Simulation summary

formula, space group, method, result
cubic Ba₂CeRhO₆, "Fm-3m, no. 225", HSE06, calculated band gap Eg 0.94 eV
Cs3Sb2Br9, P-3m1, r2SCAN+rVV10 shifted to the HSE06 gap, n⊥c (λ = 589 nm) 2.43; refractive index for 589 nm light polarised parallel to the c-axis 2.45